Simulation summary

| Crystal | Space group | System | Functional | Remark | Result |
|---|---|---|---|---|---|
| LaFe2Sn | No. 194 | - | DFT-PBEsol | - | density ρ 7.419 g/cm^3; nearest-neighbor distance averaged over all atoms 2.578 Å; unit-cell parameter a 4.424 Å; unit-cell edge length c 9.752 Å; mean bond length between the Sn site and its 6 nearest neighbours 2.561 Å |
| KRuO3 | No. 14 | - | PBEsol+DMFT | - | maximum dynamically screened moment of a d shell in the paramagnetic state 0.684 μB; largest instantaneous d-shell magnetic moment 1.569 μB |
| Ti8Cr | I4/mmm | - | PBEsol+DMFT | - | maximum dynamically screened moment of a d shell in the paramagnetic state 0.352 μB; largest instantaneous d-shell magnetic moment 2.001 μB; mass enhancement m*/m 1.288 |
| VPt2Al4 | No. 166 | - | DFT-PBEsol | not the ground state | volume 15 Å³ per atom |
| C2Cl4 | No. 14 | pressure: 2 GPa | HSE06+D3 | - | calculated smallest valence-to-conduction band gap at the same k-point 4.677 eV; orientationally averaged effective hole mass (harmonic average) 2.603 m_e |
| Ag4Zn2Si2SeSTe6 | No. 1 | - | MACE-MPA-0 (machine-learned potential) | - | volume 29 Å³ per atom |
| ZrHg2Sb | No. 119 | under biaxial strain of -2.4% in the (001) plane, other dimensions fixed | DFT-HSE06 | - | calculated VBM–CBM gap 0.0 eV |
| HgGe2O5 | No. 2 | - | AK13 | - | conduction-band effective mass 0.30 m_e |